Computed values

At the r²SCAN+rVV10 level, the reaction CBr4(g) → CBr3* + Br* (dissociative adsorption; CBr3 goes to the In atom and Br to the P atom) at the two atoms of one dimer (bare In and bare P) on bare InP (001) slab with a mixed-dimer 2×4 reconstruction (2.77 nm² surface cell) shows a transition-state interatomic distance of the C–In bond made in the reaction of 3.63 Å, a transition-state interatomic distance of the Br–P bond made in the reaction of 2.71 Å, a d(C–Br) at the TS (bond cleaved) of 2.26 Å and a lower bound on the imaginary frequency of the transition state of 80 cm^-1.